Calculated properties

We ran r2SCAN+rVV10 on the band of the Si-N stretch of NH2 bonded to Hf and Si (mixed with the motion of the slab's own bonds; 4 modes per cell) at the reacting site after the step N-H* + Hf(OMe)4 → N-Hf(OMe)3* + MeOH on β-Si3N4(0001) with 6.0 NH2 and 6.0 NH per nm² (1.5 nm² cell) (remark: the product may have lower forms) and found that its d_avg of the bonds involved in the stretching mode is 1.748 angstrom, its Cartesian force constant of the bonded pair projected onto the bond axis is 17.7 eV/Å² and its portion of the band attributable to the stated motion is 43 %.